Calculated properties

At the GGA-PBE level, ordered Sn₀.₁Ge₀.₇Si₀.₂ (R3m) shows a ΔE_f of 0.1 eV per atom.
At the PET-OMAD-S (machine-learned potential) level, Tl₂ZnCl₄ (P2₁) shows a ΔE_f of -1.1 eV per atom.
At the SevenNet-0 (machine-learned potential) level, NiIr (P4/mmm) shows a ΔE_f of 0.0 eV per atom.
At the GGA-PBE level, ZnCdMn₄S₈ (F4̄3m) shows a ΔE_f of -0.6 eV per atom.
According to PET-OMat-S (machine-learned potential), a nanosheet of 1T-Nb₂CS₂ (P3̄m1) (1 layer) (remark: doubtful: it includes the strain energy of another functional's geometry) has a ΔE_f of -0.9 eV per atom.
At the r²SCAN level, ordered Mo₀.₅W₀.₅O₃ (P4mm) shows a ΔE_f of -2.2 eV per atom.
According to LDA, a sheet of V2CO2 (I-4m2) (1 layer) (remark: doubtful: it includes the strain energy of another functional's geometry) has a ΔE_f of -1.4 eV per atom.
At the PET-OMat-S (machine-learned potential) level, ordered W₀.₅Mo₀.₅Si₂ (P2) shows a ΔE_f of -0.4 eV per atom.
At the SCAN level, Al₄As₂PSb (Pm) shows a ΔE_f of -0.5 eV per atom.
According to r²SCAN, FeB₄ (Pnnm) (remark: doubtful: it includes the strain energy of another functional's geometry) has a ΔE_f of -0.1 eV per atom.
According to vdW-DF, TiMo₂NiGe₈ (Pm) has a ΔE_f of 0.0 eV per atom.
According to r²SCAN, In₂AgAu₅O₄ (Pm) has a ΔE_f of -0.2 eV per atom.
In experiments on Li2SeO4 (R-3), the formation enthalpy is -1.6697 eV/atom (single crystal, 298.15 K, solution calorimetry). According to r2SCAN+rVV10, Li₂SeO₄ (P2₁/c) (remark: doubtful: it includes the strain energy of another functional's geometry) has a ΔE_f of -1.6 eV per atom.
At the LDA level, MgGeO₂ (Pm) (remark: doubtful: it includes the strain energy of another functional's geometry) shows a ΔE_f of -2.0 eV per atom.
At the r²SCAN level, TiP₂O₇ (P2₁) shows a ΔE_f of -2.7 eV per atom.
According to GGA-PBE, Al5AsSbP3 (Pm) (remark: doubtful: it includes the strain energy of another functional's geometry) has a ΔE_f of -0.5 eV per atom.